Calculations on an In atom (bonded to 5 O; 3.01 Å from the defect) at interstitial H (charge -1; as a hydroxyl; nearest metals Ga at 2.6 Å, Ga at 2.6 Å, Ga at 2.8 Å, Ga at 2.8 Å and In at 3.0 Å) in amorphous In-Ga-O with In:Ga = 1:5 with HSE06 on r2SCAN geometries (remark: such values missed their lab check, which had only other elements; a learned potential made the glass; the structure isn't a minimum in HSE06; metals trap two of the electrons, and in HSE06 such forms are almost never as stable as charge +1; includes a lasting rearrangement of the glass; the sign means little, as η is near 1) yield a ¹¹⁵In nuclear quadrupole coupling constant (C_Q) of -74 MHz.

With DFT (r2SCAN), we obtain for an O atom (bonded to 4 Zn at 1.90 to 2.07 Å) in amorphous In-Ga-Zn oxide (In:Ga:Zn = 5:1:6) (defect-free, quenched sample 6) (remark: such values missed their lab check; a learned potential made the glass) a ¹⁷O QCC (C_Q) of -2.14 MHz and a η_Q of 0.48.

Calculations on yttrium incorporated on the aluminum sublattice (Y_Al) in magnesium aluminate spinel (Fd-3m) with r2SCAN with HSE06 band edges + a polaron self-interaction correction yield a zero-phonon line energy E_ZPL for capture of an electron by the defect with charge +1 of 6.35 eV, a relaxation energy E_rel (electron capture, initial charge +1) of 1.24 eV, an average vibrational quantum for electron capture by a centre of charge +1 of 74 meV, a Huang–Rhys factor S (lower bound, electron capture, q = +1) of 16.8, a classical barrier for nonradiative electron capture in the +1 charge state of 5.27 eV and an emission FWHM at 300 K for electron capture in charge state +1 of 0.75 eV.

Calculations on zinc blende AlN with Be on 12.5% of the cation sites and Hf on 12.5% of the cation sites (stress-free, one quasi-random Al36Be6Hf6N48 cell) with DFT (r2SCAN) (remark: not checked against measurements) yield a unit-cell dimension a of 4.403 angstrom.

Calculations on wurtzite GaN with 25% Zn and 25% Ge on the cation sublattice (unstressed, disorder represented by a single Ga24Zn12Ge12N48 quasirandom cell) with DFT (LDA) (remark: not checked against measurements) yield a unit-cell dimension a of 3.156 angstrom and a c-axis length of 5.150 angstrom.

With r2SCAN+rVV10, we obtain for a rearranged form of fluorinated α-Al2O3(1-102), with terminal F and bridging F, after replacing 2.5 O per nm² by 2 F each (1.22 nm² cell) (remark: a rebuilt layer, which a real surface needn't reach; from a provisional projection) a mean ICOHP per F–Al bond, added F with 2 Al neighbours of -5.22 eV and an ICOBI-derived mean bond order of F–Al bonds formed by added F having 2 Al in the first coordination shell of 0.38.

Calculations on a C dangling bond (three Si back bonds) near the interface of SiO2 with the polar faces of 4H-SiC (0.8 Å into the 4H-SiC from interface 2, the C face, (000-1), of 4H-SiC against SiO2, total charge 0, reaction: C-H + HCl → C-Cl + H2) with r2SCAN+rVV10 + transition-state theory with a kT/h prefactor (remark: one path at one site in one model; an end point may not be fully relaxed; the products have a lower arrangement; not checked against measurements) yield a log10(k_rev/s⁻¹) with zero-point energy correction at 125 °C of -2.4 and a log10(k_rev/s⁻¹) with zero-point energy correction at 400 °C of 4.1.

Calculations on the reaction La* + Cl* + CH3OH(g) → La(OCH3)* + HCl(g) at a top La atom (originally bonded to 8 Cl) on LaCl3(10-10) (1.96 nm² cell) with r2SCAN+rVV10 (remark: not checked against measurements) yield a reaction energy of ligand uptake of 0.50 eV.

Calculations on ZnO (P63mc) with Ge on 2.78% of the Zn sites (1.2×10²¹ cm⁻³) (periodic array of neutral dopants, at the undoped r2SCAN lattice, site symmetry 3m, no spin-orbit coupling) with HSE06 on r2SCAN geometries (remark: not checked against measurements) yield a calculated host E_g without dopants of 2.514 eV.

With RPBE on r2SCAN geometries, we obtain for a primary knock-on phosphorus atom in gallium phosphide (F-43m) (individual trajectory, 144-atom cell, T = 0 K, struck atom bound to 4 Ga atoms and given 13.1 eV of kinetic energy, directed about 3° from [100] and 52° from the direction of a bonding partner, Ga atom 4.2 Å forward along the recoil axis at a lateral offset of 1.8 Å) (remark: not checked against measurements) an excess potential energy ΔE_pot over the pristine lattice at the trajectory's highest-energy snapshot of 10.40 eV.

With rev-vdW-DF2//r2SCAN+rVV10, we obtain for the reaction O(surface) + Br2(g) → 2 Br(surface) + 1/2 O2(g) on initially bare monoclinic HfO2(-111), after replacing 6.9 O per nm² by 2 Br each (1.31 nm² cell) (remark: not checked against measurements; a rebuilt layer, which a real surface needn't reach) a cumulative average reaction energy up to this coverage, starting from zero of 1.00 eV.

Calculations on non-polar orthorhombic (Pbcn) HfO2 with Gd on 6.25% of the cation sites and compensating vacancies on 1.56% of the O sites (clamped to the polar phase's (001) plane at -2% biaxial strain, in its own lowest orientation, one quasi-random Hf30Gd2O63 cell) with r2SCAN+rVV10 yield a cell volume per cation of 36.00 Å³ and an in-plane film stress, averaged over the two in-plane directions (tensile > 0) of -3.2 GPa.

Calculations on an O atom (bonded to 2 In and 1 Ga; 3.68 Å from the defect) at interstitial H (charge +1; as a hydroxyl; nearest metals In at 2.4 Å, In at 2.4 Å, In at 2.8 Å, In at 2.9 Å and In at 2.9 Å) in amorphous In-Ga-O with In:Ga = 3:1 with HSE06 on r2SCAN geometries (remark: such values missed their lab check; a learned potential made the glass) yield a ¹⁷O QCC (C_Q) of 5.71 MHz.

With rev-vdW-DF2, we obtain for an ordered monolayer of the carboxylic acid C9H18O2 (R-COOH → RCOO* + ½ H2, R = octyl) on clean Pd(111) (areal density 3.81 nm⁻², 1-molecule supercell) (remark: this kind of calculation missed its lab check; r2SCAN+rVV10's magnetism here may be an artefact; such tilts were far too large) a θ_tilt of the chains (vs surface normal) of 50 deg.

Calculations on Al_Zn point defect close to the interface of amorphous Al2O3 on amorphous InGaZn4O7 (distance to interface 2 = 3.8 Å, in a-InGaZn4O7, O coordination number 5) with hybrid DFT (HSE06) (remark: one site in one model) yield a spin-only total magnetic moment of the supercell, charge state +1 of 0.00 μ_B, a shortest bond distance from the Al atom, to a neighbouring O, charge state +1 of 1.825 angstrom and an IAO charge on the aluminum atom (q = +1) of 1.19 e.

Calculations on the reaction Hf-O + NH3 → Hf-NH2 + H-O of one molecule with one Hf-O bond in a-Hf2Si2O5N2 (a single 1.96 Å bond, picked for its low product energy, between the attacked Hf (bound to 6 O) and the leaving O (bound to 2 Hf, bond angle 147°)) with PBE0-D3(BJ) on r2SCAN+rVV10 geometries (remark: the same calculation in r2SCAN+rVV10 missed its lab check on reaction energies; a learned potential made the glass; other bonds change too; the search is unsure in glasses with a metal; the attacked bond doesn't fully break) yield a ΔE_rxn (vs. free molecule + empty glass, negative = favourable) of -1.55 eV.